Simulation summary

rhombohedral CaYIrRh3 in R3m, no. 160, [0001]–[1-100] shear strain: +3.6% by HSEsol → theoretical band gap 0.0 eV
trigonal HfZrInN in P-3m1, no. 164 by HSE06 hybrid DFT → theoretical band gap 0.0 eV
tetragonal Nd2PSb in P4/mmm, no. 123 by HSE06+SOC (remark: not the ground state) → theoretical band gap 0.0 eV
YAgS2 in C2 by HSE06 hybrid DFT → theoretical band gap 2.2 eV
tetragonal V5Cr in P4/mmm, no. 123, constrained to the Ta5Cr lattice by WC (remark: doubtful) → theoretical band gap 0.0 eV
rhombohedral HfSi3C4 in R3m, no. 160 by HSE06 hybrid DFT → theoretical band gap 2.0 eV
tetragonal Cs2GeF2Cl4 in I4/mmm, no. 139 by DFT (PBEsol) → theoretical band gap 3.0 eV
cubic KTO in Pm-3m, no. 221 by HSE06 hybrid DFT → theoretical band gap 3.5 eV [experiment: band gap = 3.5 eV (n-type)]
monoclinic In2Ga2AlAs2Sb3 in Cm, no. 8 by B3LYP → theoretical band gap 0.5 eV
CoPdAg2In in P3m1, +0.8% biaxial strain in the (0001) plane by DFT (PBEsol) → theoretical band gap 0.0 eV
orthorhombic nitrosyl fluoride in P2_12_12_1, no. 19, at a pressure of 1.5 GPa by DD-r2SCANH (remark: doubtful: the cells may differ in a second way, such as a distortion that only some of them made, so their differences needn't come from the stated change) → theoretical band gap 6.1 eV
monoclinic Cd2Si2AsN3 in C2, no. 5 by HISS → theoretical band gap 1.5 eV
monoclinic CsKAuAs in P2_1/m, no. 11, at a pressure of 2 GPa by HSE06 hybrid DFT → theoretical band gap 1.4 eV
monoclinic ScSeF in C2/m, no. 12, +2.25% biaxial strain parallel to (001) by vdW-DF → theoretical band gap 1.9 eV
monoclinic Ba5Sb2P2 in Cc, no. 9 by HSE06 hybrid DFT → theoretical band gap 1.2 eV
Hg5ZnS2Te4 in P3m1 by M11 → theoretical band gap 3.6 eV
Mn2Mo in Fmmm by GAM (remark: doubtful) → theoretical band gap 0.0 eV
tetragonal AgCd2InO4 in I-42m, no. 121, constrained to the AgZn2InO4 lattice by DFT-LDA → theoretical band gap 0.0 eV
orthorhombic Nb11Os in Immm, no. 71, at a pressure of 12 GPa by HSE06 hybrid DFT → theoretical band gap 0.0 eV
orthorhombic La2Ni2Ga in Immm, no. 71, constrained to the Y2Ni2Ga lattice by LDA+U+SOC → theoretical band gap 0.0 eV
tetragonal TiGeO4 in I-4m2, no. 119, +1% biaxial strain parallel to (001) by HLE17 → theoretical band gap 2.3 eV
zinc-blende CdSe in F-43m, +2.4% biaxial strain in the (110) plane by r2SCAN meta-GGA → theoretical band gap 0.8 eV [experiment: unstrained CdSe (sphalerite, F-43m): band gap = 1.7 eV (300 K, direct)]
BaSrB2S5 in P1 by RS-DDH → theoretical band gap 4.3 eV
monoclinic B3PAsSb in Cm, no. 8, +1.6% [100] uniaxial strain, lateral dimensions fixed by HSE06 hybrid DFT → theoretical band gap 1.2 eV
monoclinic Sb2SSeTe in P2_1/m, no. 11, +1% biaxial strain parallel to (010) by vdW-DF-cx (remark: doubtful: the gap is so narrow that the bands may be crossed or inverted) → theoretical band gap 0.1 eV
rhombohedral Sc2ZnSnO6 in R3, no. 146, +1% strain applied along the [0001] axis by GW (G0W0 from r2SCAN) → theoretical band gap 5.1 eV
tetragonal SrAgSCl in P4/nmm, no. 129, +2.4% strain applied along the [001] axis by PBE0 → theoretical band gap 2.9 eV
tetragonal magnesium acetylide in P4_2/mnm, no. 136 by GLLB-SC → theoretical band gap 4.4 eV
monoclinic Hg6S3SeTe2 in C2/m, no. 12, constrained to the Pb6S3SeTe2 lattice by HSE06 hybrid DFT (remark: doubtful: a control may not isolate what it is meant to, or may not be quite as described) → theoretical band gap 0.0 eV
orthorhombic OsOBr2 in Immm, no. 71, constrained to the OsOCl2 lattice by vdW-DF3-opt2 → theoretical band gap 0.0 eV
YCrF6 in R-3, on the lattice of BiCrF6 by r2SCAN50 → theoretical band gap 11.8 eV
tetragonal B2CSe in I-42d, no. 122, constrained to the B2CS lattice by MN12-L → theoretical band gap 1.1 eV